Calculated properties

Calculations on the Cs adatom defect in free-standing monolayer MoS2 (2H phase) with r²SCAN+rVV10 (remark: a shallow level, mostly set by the cell's size; depends on the cell's size; such values missed their lab check) yield a transition level above valence band (+1/0) of 1.41 eV, a transition level below conduction band (+1/0) of 0.36 eV and a transition level relative to the vacuum level (+1/0) of -4.75 eV.
With r²SCAN with HSE06 band edges, we obtain for an Ag substitutional on Ga in Ga7AlAs8 [F-43m, No. 216] (ordered alloy, 24g site, CN = 4 (As), mean bond 2.46 Å) (remark: spin-orbit coupling matters here, and is left out; less sure for a partly filled d or f shell) a transition level above valence band (0/-1) of 0.24 eV, a transition level below conduction band (0/-1) of 1.24 eV, a transition level above valence band (-1/-2) of 0.67 eV and a transition level below conduction band (-1/-2) of 0.82 eV.
With DD-RSH-CAM, we obtain for a La substitutional on In in InAl3As4 [P-43m, No. 215] (chemically ordered alloy) (remark: less sure for a partly filled d or f shell; a charge may not be stable) a transition level above valence band (+1/0) of 0.09 eV and a transition level below conduction band (+1/0) of 2.17 eV.
With DD-r²SCAN, we obtain for an Al substitutional on Si complexed with a B substitutional on Si in 4H-SiC [P6_3mc, No. 186] (lowest-energy structure taken separately for each charge) (remark: the pair may not be bound; its two charges lie on unlike sites or axes; not checked against measurements) a transition level above valence band (-1/-2) of 1.24 eV, a pressure coefficient of the transition level's height above the valence band (-1/-2) of -15 meV/GPa and a pressure coefficient of the transition level's depth below the conduction band (-1/-2) of 18 meV/GPa.
Calculations on H on F's site in orthorhombic YF3 [Pnma] (on the 8d site with 3 Y + 8 F neighbours at a mean 2.55 Å) with G0W0 from r²SCAN + r²SCAN relaxation energies (remark: the carriers may be the host's own; a charge may not be stable; the host's gap may be too narrow; the carriers probably lie mostly on the host's atoms; not converged with the cell's size; not checked against measurements) yield a transition level above valence band (0/-1) of 11.39 eV and a transition level above valence band (-1/-2) of 10.66 eV.
Calculations on a N substitutional on O complexed with an Y substitutional on Ge in quartz-type GeO2 (lowest-energy structure taken separately for each charge) with HSE (remark: the pair may not be bound; its two charges lie on unlike sites or axes; not checked against measurements) yield a transition level above valence band (0/-1) of 3.53 eV, a pressure coefficient of the transition level's height above the valence band (0/-1) of 23 meV/GPa and a pressure coefficient of the transition level's depth below the conduction band (0/-1) of 33 meV/GPa.
With HISS, we obtain for Lu on Hf's site next to a vacancy of O in monoclinic HfO2 [P21/c] (on the O site with 3 Hf neighbours at a mean 2.08 Å, net spin 1 μB at charge 0 and 0 μB at charge -1) (remark: this method missed its lab check) a transition level above valence band (0/-1) of 5.19 eV and a transition level below conduction band (0/-1) of 1.39 eV.
Calculations on an interstitial Mo atom in antimonselite (Sb2Se3) with G0W0 from r²SCAN + r²SCAN+rVV10 relaxation energies (remark: a lower state may be missing; less sure for a partly filled d or f shell; a charge may not be stable; an unsure finite-size correction; not converged with the cell's size; not checked against measurements) yield a transition level above valence band (+6/+5) of 0.27 eV.
Calculations on a C substitutional on Si complexed with an interstitial Na atom in α-quartz SiO2 (lowest-energy structure taken separately for each charge) with r²SCAN (remark: the pair may not be bound; one charge would lose its carrier to a band; not checked against measurements) yield a transition level above valence band (+2/+1) of -0.60 eV, a pressure coefficient of the transition level's height above the valence band (+2/+1) of -102 meV/GPa and a pressure coefficient of the transition level's depth below the conduction band (+2/+1) of 195 meV/GPa.
With HSE, we obtain for a N substitutional on O complexed with a Ti substitutional on Zr in monoclinic ZrO2 (lowest-energy structure taken separately for each charge) (remark: not checked against measurements) a transition level above valence band (+3/+2) of 1.97 eV, a pressure coefficient of the transition level's height above the valence band (+3/+2) of -19 meV/GPa and a pressure coefficient of the transition level's depth below the conduction band (+3/+2) of 15 meV/GPa.
Calculations on an extra Mo atom in amorphous Ga2O3 (mean over cells' lowest sites) with PBEsol on r²SCAN geometries (remark: not checked against measurements; a learned potential made the glass; an electronic state is unsure; charge or spin leaves the guest in some cells; this method may prefer other sites) yield a transition level above valence band (+4/+3) of 1.48 eV.
With HSE, we obtain for an interstitial Al atom in MgZn3Se4 [P-43m, No. 215] (chemically ordered alloy) (remark: a lower state may be missing; the guest may have taken a host atom's site; the host's gap may be too narrow; this method missed its lab check) a transition level above valence band (+3/+1) of 1.53 eV and a transition level below conduction band (+3/+1) of 1.11 eV.
Calculations on a vanadium substitutional on B in cubic BP with r²SCAN with HSE06 band edges (remark: less sure for a partly filled d or f shell; a charge may not be stable; this method missed its lab check) yield a transition level above valence band (+1/0) of 0.09 eV and a transition level below conduction band (+1/0) of 1.88 eV.
Calculations on a Sr substitutional on Hf complexed with a Ti substitutional on Hf in HfZrO4 [Pc, No. 7] (chemically ordered alloy, most stable configuration at every charge state) with HSE (remark: the pair may not be bound; its two charges lie on unlike sites or axes; not checked against measurements) yield a transition level above valence band (-3/-4) of 5.37 eV, a pressure coefficient of the transition level's height above the valence band (-3/-4) of 28 meV/GPa and a pressure coefficient of the transition level's depth below the conduction band (-3/-4) of -17 meV/GPa.
Calculations on an interstitial O atom in ZnSe with r²SCAN with HSE06 band edges (remark: a lower state may be missing; the host's gap may be too narrow) yield a transition level above valence band (+1/0) of 0.18 eV and a transition level below conduction band (+1/0) of 2.24 eV.
Calculations on a C substitutional on N complexed with a Ca substitutional on Al in AlN (lowest-energy structure taken separately for each charge) with r²SCAN (remark: the pair may not be bound; not checked against measurements) yield a transition level above valence band (-1/-2) of 2.80 eV, a pressure coefficient of the transition level's height above the valence band (-1/-2) of 7 meV/GPa and a pressure coefficient of the transition level's depth below the conduction band (-1/-2) of 35 meV/GPa.